Within r2SCAN, Co2NiCu4 [P1] is found to have an average volume per atom of 11 Å^3/atom.